Simulation summary

Ag₂Al intermetallic [P2₁/m, No. 11] was studied in HISS, where its density of states within about 0.2 eV of the Fermi energy equals 0.190 states/eV per atom.

Within Stillinger-Weber (force field), Cd₃Hg₂Se₅ (cadmium mercury selenide) [I-4m2, No. 119] is found to have a lowest zone-center optical phonon frequency (negative if imaginary) of 43.78 cm⁻¹.